DFT results

Crystal  Theory  Remark  Result
amorphous As36Ga6Te58  r2SCAN+rVV10  a learned potential made the glass  vibrational specific heat (harmonic, T = 100 K) 0.184 kJ/(kg K); vibrational specific heat (harmonic, T = 150 K) 0.209 kJ/(kg K); vibrational specific heat (harmonic, T = 200 K) 0.220 kJ/(kg K); vibrational specific heat (harmonic, T = 250 K) 0.226 kJ/(kg K); vibrational specific heat (harmonic, T = 300 K) 0.229 kJ/(kg K); vibrational specific heat (harmonic, T = 400 K) 0.233 kJ/(kg K)
non-crystalline Ge5Te47Se48 (at.%)  r2SCAN+rVV10  a learned potential made the glass  vibrational specific heat (harmonic, T = 500 K) 0.243 kJ/(kg K); vibrational specific heat (harmonic, T = 600 K) 0.244 kJ/(kg K)
a-Fe82Zr5Si8P5 (at.%)  DFT (r2SCAN)  a learned potential made the glass  vibrational specific heat (harmonic, T = 500 K) 0.443 kJ/(kg K); vibrational specific heat (harmonic, T = 600 K) 0.448 kJ/(kg K)
non-crystalline Si0.93Al0.07O0.09N1.25  r2SCAN+rVV10  a learned potential made the glass  vibrational specific heat (harmonic, T = 100 K) 0.157 kJ/(kg K); vibrational specific heat (harmonic, T = 150 K) 0.307 kJ/(kg K); vibrational specific heat (harmonic, T = 200 K) 0.451 kJ/(kg K); vibrational specific heat (harmonic, T = 250 K) 0.578 kJ/(kg K); vibrational specific heat (harmonic, T = 300 K) 0.686 kJ/(kg K); vibrational specific heat (harmonic, T = 400 K) 0.849 kJ/(kg K)
amorphous Sn70Zn30 oxide  r2SCAN+rVV10  a learned potential made the glass  vibrational specific heat (harmonic, T = 500 K) 0.465 kJ/(kg K); vibrational specific heat (harmonic, T = 600 K) 0.480 kJ/(kg K)
non-crystalline Si0.81Al0.19O0.76N0.76  r2SCAN+rVV10  a learned potential made the glass  vibrational specific heat (harmonic, T = 500 K) 0.970 kJ/(kg K); vibrational specific heat (harmonic, T = 600 K) 1.04 kJ/(kg K)
non-crystalline (La2O3)0.698(Al2O3)0.189(ZrO2)0.113  r2SCAN+rVV10  a learned potential made the glass  vibrational specific heat (harmonic, T = 500 K) 0.419 kJ/(kg K); vibrational specific heat (harmonic, T = 600 K) 0.429 kJ/(kg K)
non-crystalline (Al2O3)0.276(SiO2)0.507(La2O3)0.216  r2SCAN+rVV10  a learned potential made the glass  vibrational specific heat (harmonic, T = 500 K) 0.646 kJ/(kg K); vibrational specific heat (harmonic, T = 600 K) 0.678 kJ/(kg K)
non-crystalline (Ta2O5)0.408(PbO)0.592  r2SCAN+rVV10  a learned potential made the glass  vibrational specific heat (harmonic, T = 100 K) 0.131 kJ/(kg K); vibrational specific heat (harmonic, T = 150 K) 0.175 kJ/(kg K); vibrational specific heat (harmonic, T = 200 K) 0.209 kJ/(kg K); vibrational specific heat (harmonic, T = 250 K) 0.234 kJ/(kg K); vibrational specific heat (harmonic, T = 300 K) 0.253 kJ/(kg K); vibrational specific heat (harmonic, T = 400 K) 0.277 kJ/(kg K)
non-crystalline (La2O3)0.427(Nb2O5)0.162(SiO2)0.291(Bi2O3)0.12  r2SCAN+rVV10  a learned potential made the glass  vibrational specific heat (harmonic, T = 100 K) 0.174 kJ/(kg K); vibrational specific heat (harmonic, T = 150 K) 0.244 kJ/(kg K); vibrational specific heat (harmonic, T = 200 K) 0.294 kJ/(kg K); vibrational specific heat (harmonic, T = 250 K) 0.331 kJ/(kg K); vibrational specific heat (harmonic, T = 300 K) 0.358 kJ/(kg K); vibrational specific heat (harmonic, T = 400 K) 0.394 kJ/(kg K)
amorphous Si90H10 at 2.313 g/cm³  r2SCAN+rVV10  a learned potential made the glass  vibrational specific heat (harmonic, T = 100 K) 0.300 kJ/(kg K); vibrational specific heat (harmonic, T = 150 K) 0.466 kJ/(kg K); vibrational specific heat (harmonic, T = 200 K) 0.594 kJ/(kg K); vibrational specific heat (harmonic, T = 250 K) 0.685 kJ/(kg K); vibrational specific heat (harmonic, T = 300 K) 0.749 kJ/(kg K); vibrational specific heat (harmonic, T = 400 K) 0.826 kJ/(kg K)
a-Fe46Ni38Hf16 (at.%)  DFT (r2SCAN)  a learned potential made the glass  vibrational specific heat (harmonic, T = 100 K) 0.196 kJ/(kg K); vibrational specific heat (harmonic, T = 150 K) 0.253 kJ/(kg K); vibrational specific heat (harmonic, T = 200 K) 0.281 kJ/(kg K); vibrational specific heat (harmonic, T = 250 K) 0.296 kJ/(kg K); vibrational specific heat (harmonic, T = 300 K) 0.304 kJ/(kg K); vibrational specific heat (harmonic, T = 400 K) 0.313 kJ/(kg K)
non-crystalline (SnO2)0.696(In2O3)0.242(SiO2)0.062  r2SCAN+rVV10  a learned potential made the glass  vibrational specific heat (harmonic, T = 100 K) 0.160 kJ/(kg K); vibrational specific heat (harmonic, T = 150 K) 0.237 kJ/(kg K); vibrational specific heat (harmonic, T = 200 K) 0.296 kJ/(kg K); vibrational specific heat (harmonic, T = 250 K) 0.341 kJ/(kg K); vibrational specific heat (harmonic, T = 300 K) 0.374 kJ/(kg K); vibrational specific heat (harmonic, T = 400 K) 0.417 kJ/(kg K)
non-crystalline Ge34Te26Se30S10 (at.%)  r2SCAN+rVV10  a learned potential made the glass  vibrational specific heat (harmonic, T = 100 K) 0.204 kJ/(kg K); vibrational specific heat (harmonic, T = 150 K) 0.242 kJ/(kg K); vibrational specific heat (harmonic, T = 200 K) 0.262 kJ/(kg K); vibrational specific heat (harmonic, T = 250 K) 0.272 kJ/(kg K); vibrational specific heat (harmonic, T = 300 K) 0.278 kJ/(kg K); vibrational specific heat (harmonic, T = 400 K) 0.285 kJ/(kg K)
non-crystalline Ge44Se56 (at.%)  r2SCAN+rVV10  a learned potential made the glass  vibrational specific heat (harmonic, T = 500 K) 0.321 kJ/(kg K); vibrational specific heat (harmonic, T = 600 K) 0.323 kJ/(kg K)
non-crystalline Al0.79La0.14B0.07O1.29N0.14  r2SCAN+rVV10  a learned potential made the glass  vibrational specific heat (harmonic, T = 100 K) 0.206 kJ/(kg K); vibrational specific heat (harmonic, T = 150 K) 0.339 kJ/(kg K); vibrational specific heat (harmonic, T = 200 K) 0.454 kJ/(kg K); vibrational specific heat (harmonic, T = 250 K) 0.548 kJ/(kg K); vibrational specific heat (harmonic, T = 300 K) 0.623 kJ/(kg K); vibrational specific heat (harmonic, T = 400 K) 0.727 kJ/(kg K)
amorphous Al69Ti31 oxide  r2SCAN+rVV10  a learned potential made the glass  vibrational specific heat (harmonic, T = 500 K) 0.934 kJ/(kg K); vibrational specific heat (harmonic, T = 600 K) 0.980 kJ/(kg K)
a-Fe63Co19B18 (at.%)  DFT (r2SCAN)  a learned potential made the glass  vibrational specific heat (harmonic, T = 500 K) 0.490 kJ/(kg K); vibrational specific heat (harmonic, T = 600 K) 0.498 kJ/(kg K)
amorphous Al48Si36P16 oxide  r2SCAN+rVV10  a learned potential made the glass  vibrational specific heat (harmonic, T = 500 K) 0.982 kJ/(kg K); vibrational specific heat (harmonic, T = 600 K) 1.04 kJ/(kg K)
non-crystalline (ZrO2)0.543(HfO2)0.309(Lu2O3)0.064(TiO2)0.085  r2SCAN+rVV10  a learned potential made the glass  vibrational specific heat (harmonic, T = 500 K) 0.427 kJ/(kg K); vibrational specific heat (harmonic, T = 600 K) 0.441 kJ/(kg K)
non-crystalline HfO2–SiO2 (76 mol% HfO2, 24 mol% SiO2)  r2SCAN+rVV10  a learned potential made the glass  vibrational specific heat (harmonic, T = 500 K) 0.372 kJ/(kg K); vibrational specific heat (harmonic, T = 600 K) 0.387 kJ/(kg K)
non-crystalline Al2O3–La2O3 (87 mol% Al2O3, 13 mol% La2O3)  r2SCAN+rVV10  a learned potential made the glass  vibrational specific heat (harmonic, T = 500 K) 0.804 kJ/(kg K); vibrational specific heat (harmonic, T = 600 K) 0.844 kJ/(kg K)
amorphous Co78Ta11C6Mo5  DFT (r2SCAN)  a learned potential made the glass  vibrational specific heat (harmonic, T = 100 K) 0.194 kJ/(kg K); vibrational specific heat (harmonic, T = 150 K) 0.256 kJ/(kg K); vibrational specific heat (harmonic, T = 200 K) 0.289 kJ/(kg K); vibrational specific heat (harmonic, T = 250 K) 0.307 kJ/(kg K); vibrational specific heat (harmonic, T = 300 K) 0.318 kJ/(kg K); vibrational specific heat (harmonic, T = 400 K) 0.331 kJ/(kg K)
a-Fe66Nb20B14 (at.%)  DFT (r2SCAN)  a learned potential made the glass  vibrational specific heat (harmonic, T = 500 K) 0.418 kJ/(kg K); vibrational specific heat (harmonic, T = 600 K) 0.423 kJ/(kg K)
non-crystalline Ge20As19Se37S24 (at.%)  r2SCAN+rVV10  a learned potential made the glass  vibrational specific heat (harmonic, T = 500 K) 0.369 kJ/(kg K); vibrational specific heat (harmonic, T = 600 K) 0.372 kJ/(kg K)
non-crystalline SiO2–ZrO2 (93 mol% SiO2, 7 mol% ZrO2)  r2SCAN+rVV10  a learned potential made the glass  vibrational specific heat (harmonic, T = 100 K) 0.250 kJ/(kg K); vibrational specific heat (harmonic, T = 150 K) 0.391 kJ/(kg K); vibrational specific heat (harmonic, T = 200 K) 0.510 kJ/(kg K); vibrational specific heat (harmonic, T = 250 K) 0.611 kJ/(kg K); vibrational specific heat (harmonic, T = 300 K) 0.695 kJ/(kg K); vibrational specific heat (harmonic, T = 400 K) 0.824 kJ/(kg K)
non-crystalline (ZnO)0.654(In2O3)0.136(Ga2O3)0.099(SnO2)0.111  r2SCAN+rVV10  a learned potential made the glass  vibrational specific heat (harmonic, T = 100 K) 0.202 kJ/(kg K); vibrational specific heat (harmonic, T = 150 K) 0.290 kJ/(kg K); vibrational specific heat (harmonic, T = 200 K) 0.356 kJ/(kg K); vibrational specific heat (harmonic, T = 250 K) 0.404 kJ/(kg K); vibrational specific heat (harmonic, T = 300 K) 0.439 kJ/(kg K); vibrational specific heat (harmonic, T = 400 K) 0.482 kJ/(kg K)
non-crystalline Sn9Te74S17 (at.%)  r2SCAN+rVV10  a learned potential made the glass  vibrational specific heat (harmonic, T = 100 K) 0.179 kJ/(kg K); vibrational specific heat (harmonic, T = 150 K) 0.200 kJ/(kg K); vibrational specific heat (harmonic, T = 200 K) 0.210 kJ/(kg K); vibrational specific heat (harmonic, T = 250 K) 0.215 kJ/(kg K); vibrational specific heat (harmonic, T = 300 K) 0.218 kJ/(kg K); vibrational specific heat (harmonic, T = 400 K) 0.221 kJ/(kg K)
non-crystalline In8Ga5Te87 (at.%)  r2SCAN+rVV10  a learned potential made the glass  vibrational specific heat (harmonic, T = 500 K) 0.200 kJ/(kg K); vibrational specific heat (harmonic, T = 600 K) 0.200 kJ/(kg K)
non-crystalline Si0.9B0.1O0.47N0.99  r2SCAN+rVV10  a learned potential made the glass  vibrational specific heat (harmonic, T = 500 K) 0.979 kJ/(kg K); vibrational specific heat (harmonic, T = 600 K) 1.05 kJ/(kg K)
amorphous Ge15Te50Se35  r2SCAN+rVV10  a learned potential made the glass  vibrational specific heat (harmonic, T = 100 K) 0.186 kJ/(kg K); vibrational specific heat (harmonic, T = 150 K) 0.212 kJ/(kg K); vibrational specific heat (harmonic, T = 200 K) 0.224 kJ/(kg K); vibrational specific heat (harmonic, T = 250 K) 0.231 kJ/(kg K); vibrational specific heat (harmonic, T = 300 K) 0.234 kJ/(kg K); vibrational specific heat (harmonic, T = 400 K) 0.238 kJ/(kg K)
non-crystalline In16Ge25Sb11Se48 (at.%)  r2SCAN+rVV10  a learned potential made the glass  vibrational specific heat (harmonic, T = 500 K) 0.280 kJ/(kg K); vibrational specific heat (harmonic, T = 600 K) 0.281 kJ/(kg K)